a-InGaZnO4 (low density, 5.53 g/cc), O atom (bonded to 1 In and 2 Ga; 2.90 Å from the defect) at an O vacancy holding one H (charge -1; as H on metal; the missing O was bonded to 2 In and 1 Zn; nearest metals Zn at 1.7 Å, In at 1.7 Å, In at 2.3 Å, Zn at 3.2 Å and In at 3.3 Å) by LAK on r2SCAN geometries (remark: such values missed their lab check; a learned potential made the glass; metals trap two of the electrons, and in HSE06 such forms are almost never as stable as charge +1) => electric quadrupole coupling constant C_Q of the O-17 nucleus 3.83 MHz